Simulation summary

## Mo(110) with 0.9 F per nm² on its terrace, etch step *MoOF3 + *F → MoOF4(g) (the Mo is an adatom, and takes F from the terrace), 1.12 nm² cell
RPBE//r²SCAN+rVV10 results
remark: not checked against measurements; other bonds change too
energy of reaction with the products at infinite separation: 2.46 eV
reaction energy with the products still adsorbed: -0.21 eV
E_des of the gaseous product: 2.67 eV
desorption energy of the gaseous product from its lowest adsorbed form found: 1.99 eV

## the reaction N2H4* → 2 NH2* on Ru(0001) precovered with 11.8 O per nm², 1.02 nm² cell
optB88-vdW//rev-vdW-DF2 results
remark: not checked against measurements
energy of reaction with all species adsorbed separately: -0.78 eV

## the reaction Rh(CH2CHCH2)* + H* → Rh* + CH3CHCH2* on Rh(211)
r²SCAN+rVV10//rev-vdW-DF2 results
remark: this method puts whole depositions too far uphill; the slab's lower magnetic state isn't used
energy of reaction with all species adsorbed separately: 0.43 eV

## elementary step acac* → CH3C(O)CC(CH3)O* + H* on the (211) surface of iridium, acac: acetylacetonate
RPBE//rev-vdW-DF2 results
remark: not checked against measurements
energy of reaction with all species adsorbed separately: -0.48 eV

## reaction Cu(Me-amd)* → Cu(CH3NC(CH3)NCH2)* + H* on Cu(111), Me-amd: N,N'-dimethylacetamidinate
RPBE//rev-vdW-DF2 results
remark: this method puts whole depositions too far uphill
energy of reaction with all species adsorbed separately: 0.49 eV

## bond cleavage in Mo(NH)Br3* yielding MoNBr3* and H* on the Mo/N-terminated (001) facet of β-phase Mo2N
r²SCAN+rVV10//rev-vdW-DF2 results
remark: this method puts whole depositions too far uphill; the program warned about an electronic state
energy of reaction with all species adsorbed separately: -0.17 eV

## Si(111), with one H on each top Si atom, etch step (*Si)3SiH + I(g) → (*Si)3Si• + HI(g) (I• taking H), 1.15 nm² cell
RPBE//r²SCAN+rVV10 results
remark: not checked against measurements; the product is barely a minimum; without the halogen atom's spin-orbit coupling
adsorbed product complex energy with respect to the isolated reactants: 0.10 eV

## amorphous SiO2 film surface with an areal OH density of 4.1/nm², reaction O-H* + EtI → O-C2H5* + HI (EtI = iodoethane), simulation cell cross-section 1.45 nm²
optB88-vdW//r²SCAN+rVV10 results
remark: not checked against measurements; one patch of a glass that a learned potential made; the slab has a lower form
reaction energy to the adsorbed products, relative to the separated reactants: -0.31 eV
reaction energy from the separated reactants to the separated products: 0.27 eV
by-product desorption energy: 0.58 eV